Compound & Case & Functional & Remark & Result \\
\hline
cleavage of the Si–H bond in the SiH$_2$(GeH$_3$)–H cluster model of SiGe by NH$_2$O⁻ in aqueous solution & 3 further explicit waters, etchant at 1 mol/L, associative path & PBE0-D3(BJ)/SMD//B3LYP-D4 & this method missed its lab check; the vibrations don't confirm a saddle & Gibbs free energy of the first transition state (Si-O bond formation) relative to the separated reactants at 25 °C 32.5 kJ mol⁻¹ \\
A-lanthana & Pd at an interstitial site, in the lowest form on its migration path & HSE06 & a rival form or path lies close; not checked against measurements & V$_{rel}$ (q = +2, E$_F$ = VBM) 21.9 Å³; ΔV$_{rel}$ (q = +2, E$_F$ = E$_C$) 23.5 Å³ \\
electron-impact ion-pair formation from gas-phase Nb(C(CH3)3)F$_4$, e⁻ + Nb(C(CH3)3)F$_4$ → NbF$_4$⁻ + (CH3)3C⁺ + e⁻ & - & r²SCAN-D4//ωB97X-D3(BJ) & not checked against measurements & thermochemical onset at 0 K 7.42 eV \\
rhombohedral yttrium oxyfluoride & C at an interstitial site & r2SCAN & the spin is unsure; a lower state may be missing & unpaired electron count at charge -4 0.0 \\
bare (111)-oriented palladium surface & Si atom (in SiH; bonded to H, and to 3 Pd of the surface; one of 2 alike) of reacted Si2H6 (split into 2 × SiH (on Pd) and 4 × H (on Pd)), coverage 0.95 per nm² & r²SCAN+rVV10 & other products may be lower & internuclear distance of the silicon-hydrogen bond 1.49 Å; d$_{min}$(Si_ads–Pd_surf) 2.22 Å; longest adsorbate–surface Si–Pd bond 2.28 Å; height above the topmost non-hydrogen atom of the adsorbate-free surface 1.7 Å \\
α-aluminum oxide & Cu at an interstitial site, charge +2, 1 unpaired electron, no free-carrier scattering, 1e20 defects/cm³, 300 K, relaxation-time approximation & PBEsol (partly with r²SCAN force constants) + T-matrix and Boltzmann transport & the same calculation in r2SCAN missed its lab check on dopants that give free carriers; the defect's scattering is probably a little low; leaves out scattering by the defect's spin or reorientation; sensitive to a small gap between the defect's levels & 50% accumulation frequency of the lattice thermal conductivity 3.8 THz; phonon mean free path at 50% cumulative thermal conductivity 45 nm \\
monoclinic hafnia & In replacing Hf paired with Al replacing Hf, charge -2 & r2SCAN & - & q$_{Bader}$(O) for one atom 3.9 Å from the defect center (lower of 2 distinct values at this distance) -1.41 e; partial charge q from Bader analysis of one O atom 3.9 Å away from the defect center, the higher in signed value of 2 types there -1.34 e; atoms-in-molecules (AIM) charge of one oxygen atom 4.2 Å from the defect's center -1.35 e \\
acetic acid adsorbed on AlN(10-10), with one NH2 on each top Al and one H on each top N & coverage 1.08 per nm², intact & r²SCAN+rVV10 & at best metastable, as a reacted form is lower in r2SCAN+rVV10 & E$_{def}$,surf 0.09 eV; deformation energy of the adsorbate 0.15 eV; interaction term of the adsorption energy, with adsorbate and surface in their deformed geometries -0.93 eV; non-local van der Waals contribution to the adsorption energy -0.20 eV \\
SiH$_3$ on Br/Mo(321) at an Br precoverage of 7.2 atoms/nm² & 1.11 nm² cell & optB88-vdW//rev-vdW-DF2 & the same calculation in rev-vdW-DF2 missed its lab check on clean surfaces; an adsorbed state may be short-lived & E$_f$ (vs. SiH$_4$(g), H$_2$(g)) -1.24 eV; ΔΔE_ads vs. clean surface (positive = weaker binding) 1.01 eV \\
the reaction Ir(EtCp)(cod)* + O* → Ir(cod)* + cyclo[C(CH2CH3)(O)CHCHCHCH]* on Ir(211) & cod: 1,5-cyclooctadiene & harmonic transition-state theory on RPBE//rev-vdW-DF2 & an adsorbate's ring lies on the surface, and has nearly left its metal; the saddle is only one stage's, and another may be higher; the barrier may be far too high, as the path may not begin at the reactant's lowest pose; DFT didn't follow the whole path & log10 k$_{fwd}$ (s⁻¹ per site, unit coverages) at 200 °C -7.5; log10 k$_{fwd}$ (s⁻¹ per site, unit coverages) at 300 °C -3.9; log10 k$_{fwd}$ (s⁻¹ per site, unit coverages) at 400 °C -1.4 \\
interstitial Mo atom in a-SiOₓ (x = 1.75) & Fermi level at mid-gap & r²SCAN+rVV10 on r²SCAN geometries & not checked against measurements; the glass is a bond-switching model; no lower charge was tried & energetically favoured charge state 0.00 e \\
gallium and lutetium co-doped zinc blende AlN, 8.33 at.% Ga and 8.33 at.% Lu on the cation sublattice & stress-free, one quasi-random Al40Ga4Lu4N48 cell & r2SCAN & not checked against measurements & ΔE relative to wurtzite 51.7 meV per formula unit \\
H transfer from adsorbed CH$_3$CH(CH$_3$)OH to the surface, leaving adsorbed CH$_3$CH(CH$_2$)OH, on Ru(0001) already bearing 1.9 MeCp ligands per square nanometer & 1.59 nm² cell & harmonic transition-state theory on rev-vdW-DF2 & this method missed its lab check on clean surfaces' barriers; any barrier to entering the layer is left out; may be too fast, as any rise to the separated fragments isn't counted & log10 of the probability of reaction per impinging gas molecule at 300 °C, provided the layer does not block it -3.4 \\
amorphous In-Ga-Zn-O (In:Ga:Zn = 1:1:2) & Zn atom (neighbours O at 1.88, 1.89 and 1.95 Å; nearest metal In at 2.95 Å; 2.12 Å from the defect) at an O vacancy (charge +2; the missing O was bonded to 1 Ga and 3 Zn; nearest metals Zn at 2.1 Å, Zn at 2.3 Å, Ga at 2.9 Å, Zn at 2.9 Å and Zn at 3.4 Å) & r²SCAN ΔSCF & not checked against measurements; a learned potential made the glass; without the cell's charged background, about 0.2 eV higher per unit of positive charge & ΔBE(Zn 2p) relative to the Zn mean in the defect-free film 0.68 eV \\
α-Ga$_2$O$_3$ (R-3c) with F/(F+O) = 4.17% (2.6×10²¹ cm⁻³) & periodic array of neutral dopants, at the undoped r2SCAN lattice, no spin-orbit coupling & HSE06 on r²SCAN geometries & this method missed its lab check & optical effective mass along the c axis (undoped host, rigid bands, same electron concentration) 0.538 m0; basal-plane (⊥ c) electron conductivity mass of the pristine host under equivalent rigid-band n-type doping 0.501 m0 \\
non-crystalline In-Ga oxide of metal composition In:Ga = 1:2 & O atom (bonded to 3 In and 1 Ga at 1.98 to 2.24 Å), defect-free, quenched sample 6 & r²SCAN with semicore states & such values missed their lab check; a learned potential made the glass & C_Q(¹⁷O) 3.51 MHz \\